With DFT (PBEsol), we obtain for a neutral niobium monovacancy (next to 4 C and 2 N) in CNNb₂ (Pmm2) (supercell of 32 atoms) an average nearest-neighbor outward relaxation at the defect site of 0.149 Å and a max. displacement of host atoms of 0.183 Å.
With DFT (r2SCAN), we obtain for neutral lead on the silicon site in Ge₂PbSi (Pmn2₁) (supercell of 32 atoms) an average nearest-neighbor outward relaxation at the defect site of 0.238 Å and a max. displacement of host atoms of 0.258 Å.
With DFT (PBEsol), we obtain for a neutral nitrogen monovacancy (site 8 of 8) in Ge₂N₈Si₃Sn (Pm) (supercell of 28 atoms) an average nearest-neighbor outward relaxation at the defect site of -0.109 Å and a max. displacement of host atoms of 0.400 Å.
Calculations on a neutral C vacancy in Ge5C (P3m1) (24-atom cell) with DFT (r2SCAN) yield an average nearest-neighbor outward relaxation at the defect site of -0.208 Å and a max. displacement of host atoms of 1.245 Å.